Computed values

formula, symmetry, theory, remark, mixing energy relative to Ba2NiSbO6 and Sr2NiSbO6 in the Fm-3m structure [meV per atom]
cubic BaSrNiSbO6, F-43m, GGA-PBEsol, doubtful: the cell and its end members may not have kept one structure, 6.178